Computed values

crystal; system; functional; remark; result
amorphous SiO2 surface with an OH density of 4.1 nm⁻²; "(cyclopentadienyl)tris(dimethylamido)hafnium adsorbed on a full inhibitor layer of methanesulfonic acid (bound by MeSO3H + OH* → CH3SO3* + H2O; 3.4 per nm²), less one molecule per cell,, 1.45 nm² supercell"; transition-state theory on rev-vdW-DF2//r2SCAN+rVV10; "not checked against measurements; one patch of a glass that a learned potential made; the slab has a lower form; with estimated vibrations"; log10 of the rate constant of molecular desorption in s⁻¹ (150 °C) 12.2
MoCl2 adsorbed on Mo(110); -; rev-vdW-DF2; this method missed its lab check; formation energy (against Mo(s), HCl(g) and H2(g)) -2.91 eV
gaseous CuO; name: copper monoxide; binary-encounter-Bethe (BEB) theory on Hartree-Fock orbitals with an ωB97M-V threshold; "not checked against measurements; Hartree-Fock's electronic state may differ from DFT's"; "total electron-impact ionization cross section at 10 eV 0.0268 Å²; total electron-impact ionization cross section at 12 eV 0.191 Å²; total electron-impact ionization cross section at 15 eV 0.579 Å²; total electron-impact ionization cross section at 20 eV 1.43 Å²; total electron-impact ionization cross section at 30 eV 2.64 Å²; total electron-impact ionization cross section at 50 eV 3.90 Å²"
gas-phase ion-pair formation e⁻ + Ga(OiPr) → Ga⁺ + OiPr⁻ + e⁻; -; PBE0-D3(BJ)//ωB97X-D3(BJ); not checked against measurements; thermochemical threshold energy at 0 K 8.39 eV
a free-standing (111) film of 2 cation layers cut from rhombohedral (R3) HfO2; indexed on a 5.1 × 5.1 × 5.1 Å cell, bare, faces named by its polarization as cut; LDA on r2SCAN+rVV10 geometries; not checked against measurements; energy of the crystal that it was cut from relative to the bulk monoclinic (P21/c) phase 182.9 meV per cation
Sc_Al + Sc_Al defect pair at the 180° domain wall parallel to (21-30) in hexagonal wurtzite AlN; IDB* model, kink interval 2½ cells, step mechanism: kink motion, charge: 0, sites: (0.333, 0.667, 0) and (-0.667, -0.333, 0) in nonpolar parent cell coordinates, wall area per defect: 123 Å²; r2SCAN on r2SCAN+rVV10 geometries; not checked against measurements; "highest overall climb for the wall to pass the defect (easier direction) 1.597 eV; highest overall climb for the wall to pass the defect (harder direction) 1.614 eV; barrier for the same area of wall without the defect 1.519 eV"
zinc blende InP; (H_i + B_In) complex, ground-state structure at each charge state q; HSE06; -; "transition level above valence band (+1/-1) 1.03 eV; pressure coefficient of the transition level's height above the valence band (+1/-1) -29 meV/GPa; pressure coefficient of the transition level's depth below the conduction band (+1/-1) 118 meV/GPa"
one Sc atom on free-standing graphene with a divacancy whose 4 rim atoms are each terminated by one H; adsorption geometry, 74-atom sheet under periodic boundary conditions; r2SCAN+rVV10; -; work function (on the atom's side) 3.45 eV
wurtzite AlN with Zn on 8.33% of the cation sites and Sn on 8.33% of the cation sites; stress-free, one quasi-random Al40Zn4Sn4N48 cell; LDA; the same calculation in r2SCAN+rVV10 missed its lab check; electromechanical coupling kt² 8.0 %
substrate-free Hf0.5Zr0.5O2 film with a thickness of 2 cation layers, cut parallel to the (111) plane of the polar Pca21 crystal; polar direction c, Hf/Zr/Hf/Zr plane sequence, each surface loses 4 O per 45 Å² cell and gains 2 F per O lost; r2SCAN+rVV10; "not checked against measurements; it may have no barrier to the lower form; only metastable"; "polar displacement in the film's middle as a share of the bulk's (along the bulk's direction) 91 %; polar displacement of the cations relative to the anions in the film's middle (in-plane magnitude) 0.244 Å; polar displacement of the cations relative to the anions in the film's middle (toward the positive face) 0.115 Å"
zinc-blende-type AlN alloyed with Lu at a cation fraction of 33.3%; relaxed lattice parameters and positions (zero stress), one Al32Lu16N48 SQS, no configurational averaging; PBEsol; not checked against measurements; energy relative to the wurtzite phase 91.9 meV per formula unit
Al(CH3)2Cp adsorbed on Al-terminated RuAl(100); -; RPBE//rev-vdW-DF2; the same calculation in rev-vdW-DF2 missed its lab check; "formation energy (against Al(CH3)2Cp(g)) -0.22 eV; formation energy (against Al(s), CH4(g) and H2(g)) 7.60 eV"